First-principles data

the second transition state in the aqueous cleavage of the Si-C bond of Si(OH)F2-CH3 (a cluster model of a low-k organosilicate) by OH⁻ with N(CH3)4⁺, 3 further explicit waters, etchant at 1 mol/L, its parts already together, associative path; at this point: Si-C breaks and H transfer by ωB97M-V/SMD//B3LYP-D4 => Si-C WBO (bond to leaving group) 0.24, IAO partial charge of the central Si 1.97 e, leaving C atom charge (IAO) -0.96 e
α-quartz silicon dioxide, Hf_Si–Li_i center, charge 0, spin 1/2, about C2 symmetry, nucleus: Li with 4 O at 1.82 to 1.98 Å and 1 Si at 2.57 Å, part of the defect, 2.9 Å from the atom with the most spin by hybrid DFT (HSE06) (remark: this charge is never the stable one) => ⁷Li Fermi contact coupling A_iso 9.69 MHz, anisotropic ⁷Li hyperfine constant b (A∥ = a + 2b) 0.68 MHz, C_Q(⁷Li) -0.14 MHz, net unpaired spin inside the atomic Voronoi polyhedron 0.007 electrons, integrated s spin density inside the atomic PAW sphere 0.001 electrons
bixbyite indium sesquioxide, Hf_In–V_O center, at the In site with 6 O neighbors (average distance 2.19 Å), spin moment 0 μB in the +3 charge state and 1 μB in the +2 charge state by HISS (remark: the pair isn't bound at some charges; the host also self-traps holes; from an extrapolated curve; such barriers missed their lab check, and real ones can be far lower) => ΔE_b for h⁺ capture (Marcus), initial charge state +2 1.18 eV
gas-phase reaction WCl6 + HBr → WBrCl5 + HCl by transition-state theory with Eckart tunneling on r2SCAN-D4//ωB97X-D3(BJ) (remark: the same calculation in ωB97M-V missed its lab check on rates) => log10 of the high-pressure-limit rate constant (cm³ molecule⁻¹ s⁻¹) at 100 °C -29.2, log10 of the high-pressure-limit rate constant (cm³ molecule⁻¹ s⁻¹) at 200 °C -25.6, log10 of the high-pressure-limit rate constant (cm³ molecule⁻¹ s⁻¹) at 300 °C -23.2, log10 of the high-pressure-limit rate constant (cm³ molecule⁻¹ s⁻¹) at 400 °C -21.5
hexagonal Pd2Si (dipalladium silicide) (P-62m, hexagonal), bound Cl–vacancy pair, with the vacancy on the Si site,, the lowest of the inequivalent Si sites, Cl coordinated by 9 Pd, vacancy formation included, Cl supplied by HCl releasing H2, removed Si to the pure element by RPBE on rescaled r2SCAN geometries (remark: not checked against measurements) => solution energy without ZPE correction 3.38 eV, ΔE_sol (with r2SCAN ZPE correction) 3.37 eV
Ba-site-substituted BaTiO3 in the perovskite structure (1 Pb per 8 f.u.), R3m symmetry, under stress-free conditions by DFT (LDA) (remark: not checked against measurements) => theoretical bandgap 2.16 eV
isolated slab with 6 metal-atom layers built from bulk antipolar Pbca ZrO2 in the (001) orientation, (hkl) on the 10.1 × 5.3 × 5.1 Å cell, no adsorbates, 1 Ge replacing Zr per 53 Å² in-plane cell, dopants in the first subsurface cation plane by PBEsol on r2SCAN+rVV10 geometries (remark: not checked against measurements) => solution energy E_sol of Ge from rutile-type GeO2, with release of monoclinic ZrO2 0.325 eV per Ge, vacuum-level offset of the doped film minus that of the undoped film (dopant-side face relative to the opposite face) 0.88 eV
amorphous multicomponent oxide with In, Ga and Zn cations in a mole ratio of 2:1:3, Zn atom (neighbours O at 1.95, 1.98 and 2.02 Å; H at 1.75 Å; nearest metal Zn at 3.11 Å; 1.75 Å from the defect) at interstitial H (charge -1; as H on metal; nearest metals Zn at 1.7 Å, In at 1.9 Å, Zn at 2.9 Å, Zn at 3.4 Å and Ga at 3.5 Å) by LAK ΔSCF on r2SCAN geometries (remark: not checked against measurements; a learned potential made the glass; usually not the lowest form at this charge; includes a lasting rearrangement of the glass; without the cell's charged background, about 0.2 eV higher per unit of positive charge) => zinc 2p core-level binding energy minus its mean value in the film without defects 0.64 eV
amorphous multicomponent oxide with In, Ga and Zn cations in a mole ratio of 1:4:1, O atom (neighbours Ga at 1.86 Å (which has 4 O), Ga at 1.88 Å (4 O), Ga at 1.89 Å (5 O)), no defects, quench #4, broadening = 1 eV, energy calibrated to expt. ZnO peak by r2SCAN with a full core hole (remark: not checked against measurements; a learned potential made the glass) => O K-edge XAS peak cross-section (1st of 2 peaks) 1.08 Mb, peak absorption cross section at the oxygen K edge (2nd peak out of 2) 0.98 Mb
amorphous multicomponent oxide with In, Ga and Zn cations in a mole ratio of 5:1:6, hydroxyl's O at interstitial H (charge +1) by LAK on r2SCAN geometries (remark: such values missed their lab check; a learned potential made the glass; some sites aren't minima in HSE06; some sites include a lasting rearrangement of the glass) => 8-site mean of the magnitude of C_Q = eQV_zz/h for O-17 bound to 1 In and 2 Zn 5.17 MHz
aminated (001)-oriented monoclinic HfO2 with surface densities of 3.8 nm⁻² for bridging NH2 and 3.8 nm⁻² for bridging OH, O atom (bonded to H and C, and to Hf of the surface; accepting an H bond from N, donating an H bond to O) of intact adsorbed EtOH, surface coverage 0.95 nm⁻² by PBEsol ΔSCF on r2SCAN+rVV10 geometries (remark: its lab check passed, but had no case like this; the surface is metastable, as it has a lower form) => O 1s binding energy (referenced to the vacuum level of the adsorbate-free surface, calibrated to one measured line) 537.93 eV, O 1s chemical shift referenced to the substrate's own O 1s line 3.11 eV
NH2NH on the hfac-covered Ir(111) surface (1.9 hfac nm⁻²), 1.61 nm² cell, hfac: hexafluoroacetylacetonate by optB88-vdW//rev-vdW-DF2 (remark: the same calculation in rev-vdW-DF2 missed its lab check on clean surfaces) => E_form using NH3 gas and H2 gas as references 0.11 eV
amorphous indium zinc oxide with an atomic In:Zn ratio of 1:1, O atom (bonded to 2 In and 2 Zn; 3.97 Å from the defect) at interstitial H (charge -1; as a hydroxyl; nearest metals In at 2.6 Å, Zn at 2.6 Å, In at 2.6 Å, In at 2.9 Å and Zn at 2.9 Å) by DFT (r2SCAN) (remark: not checked against measurements; a learned potential made the glass; metals trap two of the electrons, and in HSE06 such forms are almost never as stable as charge +1; includes a lasting rearrangement of the glass; without the cell's charged background, about 0.2 eV higher per unit of positive charge; with the core hole its sign may differ) => ΔE_B(O 1s, initial state) with respect to the pristine-film O average 0.22 eV, initial-state contribution to the O 1s binding energy shift, referenced to the same atom with no defect present 0.05 eV
heteroepitaxial Si0.5Ge0.5 on Si(001) constrained to the substrate's in-plane lattice constant, Si atom (bonded to 2 Si at 2.35 to 2.48 Å and 1 Ge at 2.40 Å; 2.1 Å from the defect's centre; 6.3 Å into the Si0.5Ge0.5 from the interface) at a Ge vacancy (charge 0; 4.9 Å into the Si0.5Ge0.5 from the interface) in a stack by hybrid DFT (HSE06) (remark: one small model of the interface) => q_IAO(Si) in the ground state 0.01 e
Al2O3 on GaN(0001), N vacancy (charge +3; 1.5 Å into the GaN from the interface at the Ga face (0001) of GaN; nearest its centre are O at 0.2 Å, Ga at 1.8 Å and Ga at 2.0 Å) in a stack by PBEsol on HSE06 geometries (remark: atoms' shifts narrowly missed their lab check; one small model of the interface; the glass has partly ordered; includes a wider rearrangement of the stack; atoms move off their sites) => N 1s ΔBE due to the defect (initial state, single atom, r = 2.9 Å from the defect centre) 1.15 eV, defect-induced ΔE_B(N 1s) (initial state, averaged over 2 atoms 3.1 Å from the defect center) 0.79 eV, O 1s ΔBE due to the defect (initial state, single atom, r = 3.2 Å from the defect centre) 1.01 eV, initial-state N 1s binding-energy shift caused by the defect (one atom 3.2 Å from the defect's centre, the 4th highest in value of 4 sorts there) 0.69 eV, initial-state N 1s BE shift due to the defect for the atom with the 3rd highest of 4 distinct values 3.2 Å from its center 0.80 eV, ground-state (initial-state) N 1s binding-energy shift due to the defect, averaged over 2 atoms 3.2 Å from the defect's centre, 2nd highest in value of the 4 sorts at that distance 0.93 eV
the aqueous equilibrium [Bi(C2O4)(H2O)6]⁺ + C2O4²⁻ ⇌ [Bi(C2O4)2(H2O)4]⁻ + 2 H2O, ligand, in any protonation state: oxalate by PBE0-D3(BJ)/SMD//B3LYP-D4 with 12 explicit outer waters (remark: the same calculation in ωB97M-V/SMD missed its lab check; the method's mean absolute error on like measurements is 3.3 log units) => base-10 logarithm of the binding constant K at 25 °C 5.2
4H-carborundum (P63mc, hexagonal), S_C–C_i center, C_h site, net magnetic moment 1 μB at q = +1 and 0 μB at q = 0, not the lowest-energy form but a metastable one at q = +1 by HISS (remark: it has rearranged away from the named sites; such values missed their lab check) => structural relaxation energy of the q = +1 state from the atomic positions of the q = 0 state 0.85 eV, structural relaxation energy of the q = 0 state from the atomic positions of the q = +1 state 0.95 eV
Si0.5Ge0.5(100)-(2×1), with one H on each dimer atom, then modified (added HF: 4.9 per nm²), recoil ejection of H from the surface, kick along the outward normal to the H atom, which has 1 H-Ge bond to the surface and lies 0.91 Å below the highest atom, 1.22 nm² cell at 0 K by r2SCAN molecular dynamics (remark: not checked against measurements) => estimated kinetic energy remaining in the outward motion of H once free of the surface, given a recoil of 3.967 eV 0.16 eV, estimated kinetic energy remaining in the outward motion of H once free of the surface, given a recoil of 5.087 eV 1.39 eV
amorphous In-Ga oxide (In:Ga = 2:1), O atom (bonded to 2 In and 1 Ga; to 3 In and 1 Ga without the defect; 2.47 Å from the defect) at interstitial H (charge -1; as a hydroxyl; nearest metals Ga at 2.3 Å, In at 2.4 Å, In at 2.5 Å, In at 2.7 Å and In at 2.8 Å) by LAK on r2SCAN geometries (remark: such values missed their lab check; a learned potential made the glass; it may ionize in a larger cell; metals trap two of the electrons, and in HSE06 such forms are almost never as stable as charge +1) => oxygen-17 quadrupolar coupling C_Q 3.26 MHz
CH3OH adsorbed on Ru(0001) precovered with 3.1 Me-amd per nm², 1.59 nm² cell, Me-amd: N,N'-dimethylacetamidinate by r2SCAN+rVV10//rev-vdW-DF2 (remark: the same calculation in rev-vdW-DF2 missed its lab check on clean surfaces) => adsorption energy (negative values indicate binding) -0.35 eV
third transition state in the aqueous cleavage of the Ge-Ge bond of Ge(GeH3)(OH)2-GeH3 (a cluster model of germanium) by OH⁻, 2 further explicit waters, etchant at 1 mol/L, associative path; at this point: H transfer by B3LYP-D4/C-PCM => length of the Ge–Ge bond to the leaving group 4.135 angstrom, imaginary frequency (absolute value) 1384 cm-1
Ga dangling bond with As, As, O back bonds plus an extra S, near the interface of Al2O3 and cation-terminated In0.5Ga0.5As(001), interface 1 (cation-terminated upper (001) face of In0.5Ga0.5As under Al2O3), 0.4 Å into In0.5Ga0.5As by DFT (r2SCAN) (remark: one site in one model; the site was built around H, so may be tight; a lower structure may be missing; the passivant also bonds to other atoms; not checked against measurements) => binding energy of S relative to a free S atom (positive if bound), charge state +1 before and after binding 3.60 eV, binding energy of S relative to a free S atom (positive if bound), charge state 0 before and after binding 3.64 eV, binding energy of S relative to a free S atom (positive if bound), charge state -1 before and after binding 4.69 eV, E_bind(S) (relative to the isolated atom, ε_F at the VBM of In0.5Ga0.5As, positive if exothermic) 3.60 eV, binding energy relative to an isolated S atom with the Fermi level at midgap of In0.5Ga0.5As (positive = bound) 3.60 eV, binding energy with respect to free atomic sulfur for a Fermi level at the In0.5Ga0.5As conduction-band edge (positive means favourable) 3.78 eV
O interstitial close to the Si(111)/SiO2 interface, depth of 5.6 Å in amorphous SiO2 from interface 2, 2 Si neighbor(s) in charge state 0, 2 Si neighbor(s) in charge state -2 by hybrid DFT (HSE06) (remark: one site in one model; the defect moves or rebonds away from this site; its depth differs with its charge) => total spin magnetization in charge state -2 0.00 Bohr magnetons, d_min of the O atom (bond to Si, q = -2) 1.602 angstrom, net atomic charge on the O atom from IAO population analysis, charge state -2 -0.93 e
amorphous indium gallium oxide with an atomic In:Ga ratio of 1:2, O atom (neighbours Ga at 1.88 Å (which has 5 O), Ga at 2.08 Å (5 O), In at 2.17 Å (5 O), In at 2.34 Å (5 O); 1.56 Å from the defect) at an O vacancy (charge +2; the missing O was bonded to 2 In and 1 Ga; nearest metals Ga at 2.0 Å, In at 2.1 Å, In at 2.5 Å, In at 3.0 Å and In at 3.2 Å), broadening = 1 eV, energy calibrated to expt. ZnO peak by LAK with a full core hole on r2SCAN geometries (remark: such values missed their lab check; a learned potential made the glass) => O K-edge absorption onset at a cross section of 0.25 Mb 532.17 eV, center of gravity of the O K-edge absorption from 528 to 548 eV 538.42 eV, X-ray absorption peak energy E_p (O K edge, 1st of 3 peaks) 535.2 eV, O K-edge photoabsorption peak location (no. 2 of 3) 538.8 eV, O K-edge XANES peak position (peak 3 of 3) 544.8 eV